Task: estimate the DFT (r2SCAN) result for the (131) surface plane of nickel silicide Ni₉Si (Cmmm).
Answer: WF 4.67 eV

Q: What does DFT (r2SCAN) give for the (120) surface plane of lithium aluminum boride LiAlB₈ (Pmn2₁)?
A: The WF is 4.49 eV.

Q: What does DFT (r2SCAN) give for the (13̄0) surface plane of cobalt gallium antimonide Co₉Ga₈Sb₂ (P1̄)?
A: The WF is 4.55 eV.

Task: estimate the DFT (r2SCAN) result for the (201) surface plane of Y-Pd compound Y₃Pd₂ (P4/mbm).
Answer: WF 3.26 eV

Task: estimate the DFT (r2SCAN) result for the (110) surface of TbIrP (I41md).
Answer: WF 3.85 eV

Q: What does DFT (r2SCAN) give for the (100) surface plane of nickel cobalt nitride NiCoN (P4/mmm)?
A: The WF is 4.99 eV.

Task: estimate the DFT (LDA) result for the (102) surface plane of V-W-Re-Al compound V₃WRe₅Al (I4/mmm).
Answer: WF 4.80 eV

Task: estimate the DFT (r2SCAN) result for the (011̄2) surface plane of scandium tin oxide ScSnO₂ (R3̄m).
Answer: WF 3.83 eV

Q: What does DFT-PBEsol give for the (101̄1) surface plane of Ni-Pt-Sn compound NiPt₃Sn₄ (P3̄m1) (NSP calculation)?
A: The WF is 4.40 eV.

Q: What does DFT (r2SCAN) give for the (100) surface plane of cobalt silicide Co₄Si (P1̄)?
A: The WF is 4.77 eV.

Task: estimate the DFT (r2SCAN) result for the (100) surface plane of Zr-Ni-Cd compound ZrNi₄Cd (F4̄3m) (NSP calculation).
Answer: WF 4.49 eV

Q: What does DFT (r2SCAN) give for the (101̄2) surface plane of Ta₄CN₃ (P6₃/mmc)?
A: The WF is 4.27 eV.

Task: estimate the DFT (r2SCAN) result for the (212) surface of TaNb (P4/nmm).
Answer: WF 3.90 eV

Task: estimate the DFT-PBEsol result for the (001) surface plane of barium magnesium silicide BaMgSi (P4/nmm).
Answer: WF 1.74 eV

Q: What does DFT (r2SCAN) give for the (0001) surface plane of hcp Cd?
A: The WF is 3.90 eV.
In the lab, Cd (A3, P63/mmc) shows a work function of 4.1 eV.

Task: estimate the DFT (r2SCAN) result for the (001) surface plane of calcium cobalt silicide CaCoSi (P4/nmm).
Answer: WF 2.26 eV

Q: What does DFT (r2SCAN) give for the (100) surface plane of Zr₆GeSi (P4̄)?
A: The WF is 3.49 eV.

Q: What does DFT (r2SCAN) give for the (112) surface plane of D023-Ga₃Zr (I4/mmm)?
A: The WF is 4.20 eV.

Task: estimate the DFT (r2SCAN) result for the (001) surface plane of manganese aluminum boride MnAl₂B (Pmmn).
Answer: WF 4.36 eV

Task: estimate the DFT-PBEsol result for the (10-11) surface of BaCuGe (P63/mmc).
Answer: WF 2.98 eV

Task: estimate the DFT (r2SCAN) result for the (150) surface plane of calcium cobalt silicide CaCoSi₂ (Cmcm) (NSP calculation).
Answer: WF 3.80 eV

Task: estimate the DFT (r2SCAN) result for the (301) surface of Fe8Ga (I4/mmm).
Answer: WF 4.78 eV

Task: estimate the DFT (r2SCAN) result for the (112) surface plane of Nd-Ni-Al compound Nd₂Ni₂Al (Immm) (NSP calculation).
Answer: WF 3.27 eV

Task: estimate the DFT-PBEsol result for the (0001) surface of Sc2C (P-3m1).
Answer: WF 4.04 eV

Q: What does DFT (r2SCAN) give for the (001) surface of Th4TiN5 (Immm)?
A: The WF is 2.62 eV.

Task: estimate the DFT (r2SCAN) result for the (110) surface of Pd4Si (Cmmm).
Answer: WF 4.57 eV

Q: What does DFT (r2SCAN) give for the (110) surface of PdSn2 (I4/mcm)?
A: The WF is 4.35 eV.

Task: estimate the DFT (r2SCAN) result for the (101̄) surface plane of calcium lutetium silicide CaLuSi₂ (P2₁/m).
Answer: WF 2.05 eV

Task: estimate the DFT (r2SCAN) result for the (101̄2) surface plane of scandium molybdenum nitride ScMoN₂ (P6₃/mmc).
Answer: WF 3.55 eV

Q: What does DFT (r2SCAN) give for the (011̄2) surface plane of nickel gallium germanide NiGaGe (R3̄m) (NSP calculation)?
A: The WF is 4.75 eV.

Q: What does DFT (r2SCAN) give for the (0001) surface plane of Mg2Cu3Si-type Co₃Mn₂Ge?
A: The WF is 4.30 eV.

Q: What does DFT (r2SCAN) give for the (201) surface of ZrSiO (P4/nmm)?
A: The WF is 4.30 eV.